DFT results

A surface O atom (bonded to H and Si, and to Y of the adsorbate; donating an H bond to O; 0.1 Å below the adsorbate-free surface's top heavy atom) beside the adsorbed product of the step O-H* + YCp3 → O-Y(C5H5)2* + CpH on α-cristobalite SiO2(101) with 4.9 single silanols per nm² (coverage 0.61 per nm²) was studied in r2SCAN ΔSCF on r2SCAN+rVV10 geometries (remark: its lab check passed, but had no case like this; the product may have lower forms), where its EB(O 1s) (adsorbate-free surface E_vac = 0, calibrated to one experimental line) equals 539.04 eV, its O 1s core-level shift with respect to the substrate line equals 1.07 eV, its O 1s XPS shift due to initial-state effects, measured from the substrate's own peak equals 0.99 eV and its ΔBE_final(O 1s) vs. substrate peak equals 0.08 eV.
A surface O atom (bonded to Hf, and to Si of the adsorbate; accepting an H bond from O; 0.3 Å below the adsorbate-free surface's top heavy atom) beside the adsorbed product of the step O-H* + SiH2(NEt2)2 → O-SiH2(NEt2)* + HNEt2 on hydroxylated (-111) facet of m-HfO2 bearing 2.3 terminal and 2.3 bridging OH groups plus 2.3 adsorbed H2O per nm² (θ = 0.76 nm⁻²) was studied in PBEsol ΔSCF on r2SCAN+rVV10 geometries (remark: its lab check passed, but had no case like this; the product may have lower forms), where its EB(O 1s) (adsorbate-free surface E_vac = 0, calibrated to one experimental line) equals 535.63 eV and its O 1s core-level shift with respect to the substrate line equals 0.75 eV.